Computed values

formula, symmetry, system, experiment, method, result
ScMg2, "I41/amd, No. 141", -, -, GGA-PBE, lattice constant a 4.909 Å; lattice constant c 22.89 Å
GaAlO3, R32, "F substituting for O (site 2 of 2), 16.7% F", -, GGA-PBE, lattice constant a 5.066 Å; lattice constant c 13.73 Å; mean distance from the doped site to its 4 nearest neighbours 2.310 Å; change in volume per atom 9.991 %
CGe2Si5, "R3m, No. 160", "substitutional As on the Ge site (AsGe) (site 2 of 2), 1 in 8", -, GGA-PBE, lattice constant a 3.757 Å; lattice constant c 36.88 Å; mean distance from the doped site to its 4 nearest neighbours 2.423 Å; change in volume per atom 0.239 %
As2Te3, "C2/m, No. 12", "substitutional O on the As site (OAs) (6-fold site), 8.33% O", -, PBE+D3(BJ), lattice constant a 13.20 Å; lattice constant b 4.093 Å; lattice constant c 10.06 Å; mean distance from the doped site to its 6 nearest neighbours 2.881 Å; change in volume per atom -2.163 %
BaSnPCl, -, sheet, -, GGA-PBEsol, lattice constant a 4.218 Å; mean distance to the nearest neighbour 2.869 Å; height between the outermost atoms 5.083 Å; mean distance from Sn to its 3 nearest neighbours 2.764 Å
InNbS2Se2, "Pm, No. 6", -, -, PBE+D3(BJ), lattice constant a 5.796 Å; lattice constant b 3.569 Å; lattice constant c 6.654 Å; density 5.187 g/cm³; mean distance to the nearest neighbour 2.521 Å; mean distance from In to its 6 nearest neighbours 2.704 Å
Ag4CuAl5, "P-6m2, No. 187", "substitutional Cd on the Ag site (CdAg) (site 1 of 2), 25% Cd", -, GGA-PBEsol, lattice constant a 2.871 Å; lattice constant c 22.84 Å; mean distance from the doped site to its 12 nearest neighbours 3.012 Å; change in volume per atom 3.906 %
Ba3HfTi2O9, Pmm2, "Sr substituting for Ba (site 1 of 2), 1 in 6", -, GGA-PBE, lattice constant a 4.065 Å; lattice constant b 12.12 Å; lattice constant c 4.175 Å; mean distance from the doped site to its 12 nearest neighbours 2.892 Å; change in volume per atom -1.182 %
Ti4C3N, Pm-3m, "O substituting for N, 1 in 4", -, GGA-PBEsol, lattice constant a 4.271 Å; mean distance from the doped site to its 6 nearest neighbours 2.184 Å; change in volume per atom 0.113 %
SrBiTe2F, -, sheet, -, GGA-PBEsol, lattice constant a 4.287 Å
ordered MgSn0.5Ge0.5O3, "R3, No. 146", "substitutional Ga on the Ge site (GaGe), 1 in 4", -, GGA-PBEsol, lattice constant a 5.140 Å; lattice constant c 13.89 Å; mean distance from the doped site to its 6 nearest neighbours 2.010 Å; change in volume per atom 0.649 %
ScNi2, Fd-3m, "Ta substituting for Sc, 1 in 8", -, GGA-PBE, lattice constant a 6.894 Å; mean distance from the doped site to its 16 nearest neighbours 2.860 Å; change in volume per atom -0.861 %
ilmenite TiFeO3, "R-3, No. 148", -, "a = 5.09, c = 14.07 Å (ilmenite), density 4.7 g/cm³ (ilmenite, specific gravity)", r²SCAN, lattice constant a 5.083 Å; lattice constant c 13.76 Å; density 4.909 g/cm³; mean distance to the nearest neighbour 1.932 Å; shortest distance between two atoms 1.903 Å
Cd3S2Se, "I-4m2, No. 119", "substitutional Br on the Se site (BrSe), 1 in 5", -, r²SCAN, lattice constant a 4.237 Å; lattice constant c 18.05 Å; mean distance from the doped site to its 4 nearest neighbours 2.875 Å; change in volume per atom 1.945 %
NaH, I4/mmm, "Cd substituting for Na, under +1% of biaxial strain in the (001) plane, 1 in 16", -, GGA-PBE, lattice constant a 3.455 Å; lattice constant c 4.791 Å; mean distance from the doped site to its 6 nearest neighbours 2.387 Å; change in volume per atom 0.045 %
Ta2Mo2CN, "I-4m2, No. 119", "substitutional W on the Mo site (WMo), 1 in 10", -, GGA-PBEsol, lattice constant a 4.334 Å; lattice constant c 8.024 Å; mean distance from the doped site to its 3 nearest neighbours 2.136 Å; change in volume per atom 0.012 %